DFT results

When Si2N2O (Cmc21) is calculated with PBE, the calculated band gap E<sub>g</sub> is 4.91 eV.

When Nb<sub>6</sub>GaGe (Pm-3) is calculated with r²SCAN+rVV10 (remark: doubtful: it includes the strain energy of another functional's geometry), the alloy formation enthalpy from the Pm-3n parent compounds Nb<sub>3</sub>Ge and Nb<sub>3</sub>Ga is -0.196 meV/atom.

We ran LAK on a neutral titanium-site vacancy in ZrTi<sub>3</sub>N<sub>4</sub> (Pm-3m) (32-atom cell) and found that its D(E) averaged from about 0.4 eV below to about 0.4 eV above E<sub>F</sub> is 0.410 states/eV per atom.

We ran PBEsol on Sc<sub>2</sub>InCu<sub>3</sub>O<sub>6</sub> (C2/m) and found that its average nearest-neighbor distance around Sc (CN = 6) is 2.119 Å and its average nearest-neighbor distance around In (CN = 6) is 2.182 Å.

When a gallium atom occupying a scandium lattice site in YSc<sub>2</sub>N<sub>3</sub> (C2/m) (1 in 10) is calculated with PBEsol, the calculated ε(lowest unoccupied) − ε(highest occupied) is 0.146 eV.

We ran PBEsol on the (110) facet of zinc-blende InN (3.5 Å film) and found that its IP is 5.51 eV.

We ran PBE on GaAlIn2O6 (No. 8) and found that its formation enthalpy is -1.88 eV per atom.

When a silicon atom occupying a germanium lattice site in Ti<sub>4</sub>AlGeC<sub>2</sub> (P-6m2) (1 in 4) is calculated with LDA, the a-axis lattice constant is 3.022 Å, the lattice constant c is 13.13 Å, the average of the 12 shortest interatomic distances from the doping site is 2.855 Å and the atomic volume change ΔΩ/Ω<sub>0</sub> is -0.346 %.

When a 2D sheet of α-GaGeTe (2 layers) is calculated with PBE+D3(BJ), the electron affinity (EA) is 4.14 eV.

When Fe4Co3NiAl8 (Pm-3m) is calculated with PBE, the ρ is 5.973 g/cm3, the average nearest-neighbor distance ⟨d<sub>NN</sub>⟩ is 2.467 Å, the a-axis lattice constant is 5.724 Å, the average nearest-neighbor distance around Ni (CN = 8) is 2.503 Å and the average nearest-neighbor distance around Co (CN = 8) is 2.471 Å.

We ran PBE on CrMoCN (P3m1) (remark: doubtful) and found that its C13 is 185.5 GPa, its C33 is 810.0 GPa, its C44 is 261.1 GPa, its isotropic Poisson ratio (VRH) is 0.225, its polycrystalline longitudinal sound velocity is 9.106 km s⁻¹ and its polycrystalline shear wave velocity is 5.426 km s⁻¹.

We ran PBE on the (001) facet of cubic Na<sub>3</sub>PS<sub>4</sub> (17.3 Å film) and found that its electron affinity (EA) is 3.34 eV.

We ran PBEsol on antiperovskite Ti3InC (Pm-3m) and found that its a-axis lattice constant is 4.200 Å. Experiment gives Ti3InC (Pm-3m) a = 4.199 Å (perovskite).

We ran WC on a film, in (110) orientation, of PtAl<sub>2</sub> (about 8 Å thick, with In for the outermost Al) and found that its E<sub>vac</sub> − E<sub>F</sub> is 4.39 eV.

We ran BLYP on a neutral titanium-site vacancy in MgTiO<sub>3</sub> (C2/m) (30-atom cell) and found that its calculated widest band gap in the vicinity of the Fermi level is 1.507 eV and its calculated ε(lowest unoccupied) − ε(highest occupied) is 0.000 eV. As measured, undoped MgTiO3 (R-3) has a band gap of 3.7 eV (298 K).

We ran PBEsol on a lithium atom occupying a nickel lattice site in L11 NiCu (25% Li) (remark: doubtful) and found that its D(E) averaged from about 0.4 eV below to about 0.4 eV above E<sub>F</sub> is 0.731 states/eV per atom.